Simulation summary

RbK4Np3O12 in Im-3m was studied in r2SCAN meta-GGA, where its net magnetic moment equals 0.00 μB/atom.
Sc5Ni2Bi in I4/mcm was studied in r2SCAN meta-GGA, where its net magnetic moment equals 0.14 μB/atom.
Within r2SCAN+rVV10, La6CuTe2 in P-62m is found to have a net magnetic moment of 0.06 μB/atom.
Sr5Ca in Amm2 was studied in r2SCAN meta-GGA, where its net magnetic moment equals 0.01 μB/atom.
Within r2SCAN+U, MgCo3O(PO4)3 in P-1 is found to have a net magnetic moment of 0.00 μB/atom.
Y2ZnIn2 in C2/m was studied in r2SCAN meta-GGA, where its net magnetic moment equals 0.11 μB/atom.
Within r2SCAN+U+rVV10, Cs2CaFeI6 in C2/m is found to have a net magnetic moment of 0.00 μB/atom.
Mn3RhAl4 in P2/m was studied in r2SCAN meta-GGA, where its net magnetic moment equals 0.00 μB/atom.